{"formula": "Cu4LaSi2", "sg": "Cmmm, #65", "xc": "r2SCAN", "magnetic moment [μB/atom]": 0.00}